Q: What does r²SCAN+rVV10 give for Cl-covered Ag(111) at a coverage of 20.8 Cl atoms/nm², starting from the clean surface (A = 0.86 nm² per surface cell) (remark: a rebuilt layer, which a real surface needn't reach; from a provisional projection)?
A: The mean Cl-Ag ICOHP (added Cl bonded to 5 Ag, with at least one of those over 0.6 Å above it) is -0.65 eV and the mean Cl-Ag bond order ICOBI (added Cl bonded to 5 Ag, with at least one of those over 0.6 Å above it) is 0.10.